First-principles data

* aqueous cleavage of the Si-N bond of the silicon-rich nitride cluster model Si(SiH3)2(NH2)-NHSiH3 by HF, 3 further explicit waters, etchant at 1 mol/L, associative path: ωB97M-V/SMD//B3LYP-D4 (remark: this method missed its lab check) reactant complex (RC) electronic energy relative to infinitely separated reactants -54.7 kJ mol⁻¹, electronic energy of the first transition state (Si-F bond formation) relative to the separated reactants -54.0 kJ mol⁻¹, ΔE_elec of the first intermediate (adduct) vs. separated reactants -100.7 kJ mol⁻¹, electronic energy of the second transition state (2 hydrogen transfers) with respect to the isolated reactants -20.9 kJ mol⁻¹, Eel(INT2, adduct) − Eel(separated reactants) -74.4 kJ mol⁻¹, ΔE_elec of the product complex vs. separated reactants -123.4 kJ mol⁻¹
* aqueous cleavage of the Si-O bond of Si-OH at a bridgehead of the cage Si(OSiH2O)3SiH (a cluster model of SiO2) by H3PO4, 3 further explicit waters, etchant at 1 mol/L, associative path: ωB97M-V/SMD//B3LYP-D4 (remark: this method missed its lab check) reactant complex (RC) electronic energy relative to infinitely separated reactants -48.4 kJ mol⁻¹, electronic energy of the first transition state (Si-O bond formation) relative to the separated reactants -19.8 kJ mol⁻¹, ΔE_elec of the first intermediate (adduct) vs. separated reactants -26.7 kJ mol⁻¹, relative electronic energy of TS2 (H transfer, separated reactants as zero) -6.6 kJ mol⁻¹, Eel(INT2, adduct) − Eel(separated reactants) -20.1 kJ mol⁻¹, electronic energy of the third transition state (Si–O bond breaking) with respect to the separated reactants -14.9 kJ mol⁻¹
* aqueous cleavage of the Si-O bond of Si(OH)3-OSO2OH (a cluster model of SiO2 in sulfuric acid) by H3PO4 with H3O⁺, 3 further explicit waters, etchant at 1 mol/L, its parts already together, associative path: ωB97M-V/SMD//B3LYP-D4 (remark: this method missed its lab check) reactant complex (RC) electronic energy relative to infinitely separated reactants -92.4 kJ mol⁻¹, relative electronic energy of TS1 (Si–O formation and H transfer, separated reactants set to zero) -52.6 kJ mol⁻¹, ΔE_elec of the first intermediate (adduct) vs. separated reactants -75.2 kJ mol⁻¹, relative electronic energy of TS2 (H transfer, separated reactants as zero) -64.9 kJ mol⁻¹, Eel(INT2, adduct) − Eel(separated reactants) -70.0 kJ mol⁻¹, electronic energy of the third transition state (Si–O bond breaking) with respect to the separated reactants -65.3 kJ mol⁻¹
* Ge(OH)3-OSiH3 + H2O (aqueous Ge–O cleavage, SiGe oxide cluster model), 6 further explicit waters, in pure water, associative path: ωB97M-V/SMD//B3LYP-D4 (remark: this method missed its lab check) reactant complex (RC) electronic energy relative to infinitely separated reactants -55.7 kJ mol⁻¹, electronic energy of the first transition state (Ge-O bond formation) relative to the separated reactants -46.3 kJ mol⁻¹, ΔE_elec of the first intermediate (adduct) vs. separated reactants -53.5 kJ mol⁻¹, relative electronic energy of TS2 (H transfer, separated reactants as zero) -31.8 kJ mol⁻¹, Eel(INT2, adduct) − Eel(separated reactants) -31.8 kJ mol⁻¹, electronic energy of TS3 (H transfer) relative to the separated reactants -24.4 kJ mol⁻¹
* aqueous oxidation of the Si-B bond of SiH2(OH)-BH3⁻ (a cluster model of boron-doped silicon) by H2O2 with HF, 3 further explicit waters, etchant at 1 mol/L, its parts already together, one-step oxidation: ωB97M-V/SMD//B3LYP-D4 (remark: this method missed its lab check) reactant complex (RC) electronic energy relative to infinitely separated reactants -38.1 kJ mol⁻¹, ΔE_elec of the product complex vs. separated reactants -541.0 kJ mol⁻¹
* breaking by water, helped by NH3, of the Si-Si bond of an edge SiF2-Si on a ten-atom silicon cage capped with H (a (100)-face cluster model of silicon), in aqueous solution, 3 further explicit waters, etchant at 1 mol/L, associative path: ωB97M-V/SMD//B3LYP-D4 (remark: this method missed its lab check) reactant complex (RC) electronic energy relative to infinitely separated reactants -38.8 kJ mol⁻¹, electronic energy of the first transition state (Si-O bond formation) relative to the separated reactants -40.3 kJ mol⁻¹, ΔE_elec of the first intermediate (adduct) vs. separated reactants -50.5 kJ mol⁻¹, relative electronic energy of TS2 (H transfer, separated reactants as zero) -45.5 kJ mol⁻¹, Eel(INT2, adduct) − Eel(separated reactants) -100.0 kJ mol⁻¹, electronic energy of the third transition state relative to the separated reactants (Si-Si breaks) -65.0 kJ/mol
* aqueous oxidation of the Si-H bond of Si(OH)3-H by peracetic acid with HF, 3 further explicit waters, etchant at 1 mol/L, its parts already together, multistep oxidation: ωB97M-V/SMD//B3LYP-D4 (remark: this method missed its lab check) reactant complex (RC) electronic energy relative to infinitely separated reactants -41.7 kJ mol⁻¹, electronic energy of the first transition structure (Si–O formation accompanied by 2 H transfers) measured from the reactants at infinite separation 11.1 kJ mol⁻¹, electronic energy of INT (adduct) relative to infinitely separated reactants -3.3 kJ mol⁻¹, ΔE_TS2 vs. isolated reactants, H-O formation + Si-H scission + O-O scission 40.2 kJ mol⁻¹, ΔE_elec of the product complex vs. separated reactants -520.3 kJ mol⁻¹
* Ga–As bond cleavage in Ga(OH)2(H2O)-AsH2 (a cluster model of GaAs) by HF in aqueous solution, 4 further explicit waters, etchant at 1 mol/L, a path on which the metal first binds the new group: ωB97M-V/SMD//B3LYP-D4 (remark: this method missed its lab check; includes the metal's uptake of water; the metal may hold too few waters) reactant complex (RC) electronic energy relative to infinitely separated reactants -87.4 kJ mol⁻¹, electronic energy of the first transition state (Ga-F bond formation) relative to the separated reactants -53.6 kJ mol⁻¹, ΔEel(INT1, bond intact, new non-aqua ligand on the metal) vs. separated reactants -103.0 kJ mol⁻¹, relative electronic energy of TS2 (H transfer, separated reactants as zero) -12.9 kJ mol⁻¹, electronic energy ΔE of intermediate 2 measured from the isolated reactants, with the bond retained and a new non-aqua ligand on the metal -70.3 kJ mol⁻¹, electronic energy of the third transition state (Ga–As bond breaking) with respect to the separated reactants -70.1 kJ mol⁻¹
* Si–Ge bond cleavage in Si(GeH3)2(OH)-GeH3 (SiGe cluster model) by OH⁻ and N(CH3)4⁺ in aqueous solution, 3 further explicit waters, etchant at 1 mol/L, its parts already together, associative path: ωB97M-V/SMD//B3LYP-D4 (remark: this method missed its lab check) reactant complex (RC) electronic energy relative to infinitely separated reactants -92.9 kJ mol⁻¹, electronic energy of the first transition state (Si-O bond formation) relative to the separated reactants -39.0 kJ mol⁻¹, ΔE_elec of the first intermediate (adduct) vs. separated reactants -76.2 kJ mol⁻¹, electronic energy of IM2 (bond cleaved, new group attached to the centre) with respect to the isolated reactants -95.1 kJ mol⁻¹, electronic energy of TS3 (H transfer) relative to the separated reactants -70.7 kJ mol⁻¹, ΔE_elec of the product complex vs. separated reactants -150.2 kJ mol⁻¹
* hydrolysis of the Ge-Ge bond in Ge(GeH3)(OH)2-GeH3 (a cluster model of germanium) in aqueous solution, 1 further explicit water, in pure water, direct path with no adduct: ωB97M-V/SMD//B3LYP-D4 (remark: this method missed its lab check) reactant complex (RC) electronic energy relative to infinitely separated reactants -34.5 kJ mol⁻¹, electronic energy of the transition state relative to the separated reactants (Ge-O forms, Ge-Ge breaks and H transfer) 113.5 kJ/mol, ΔE_elec of the product complex vs. separated reactants -29.1 kJ mol⁻¹
* Ge–O bond cleavage in Ge(OGeH3)2(OH)-OGeH3 (a cluster model of GeO2) by H3PO4 in aqueous solution, 3 further explicit waters, etchant at 1 mol/L, associative path: ωB97M-V/SMD//B3LYP-D4 (remark: this method missed its lab check) reactant complex (RC) electronic energy relative to infinitely separated reactants -65.2 kJ mol⁻¹, electronic energy of the first transition state (Ge-O bond formation) relative to the separated reactants -46.9 kJ mol⁻¹, ΔE_elec of the first intermediate (adduct) vs. separated reactants -51.7 kJ mol⁻¹, electronic energy of the second transition state (2 hydrogen transfers) with respect to the isolated reactants -40.5 kJ mol⁻¹, Eel(INT2, adduct) − Eel(separated reactants) -68.4 kJ mol⁻¹, electronic energy of the third transition state (Ge–O bond breaking) with respect to the separated reactants -44.7 kJ mol⁻¹
* aqueous cleavage of the Si-H bond of Si(OH)3-H by F⁻ with NH4⁺, 3 further explicit waters, etchant at 1 mol/L, its parts already together, associative path: ωB97M-V/SMD//B3LYP-D4 (remark: this method missed its lab check) reactant complex (RC) electronic energy relative to infinitely separated reactants -55.9 kJ mol⁻¹, electronic energy of the first transition state (Si-F bond formation) relative to the separated reactants -31.4 kJ mol⁻¹, electronic energy of INT (adduct) relative to infinitely separated reactants -47.6 kJ mol⁻¹, electronic energy of the second transition state (Si–H bond breaking with hydrogen transfer) with respect to the isolated reactants 25.8 kJ mol⁻¹, ΔE_elec of the product complex vs. separated reactants -98.0 kJ mol⁻¹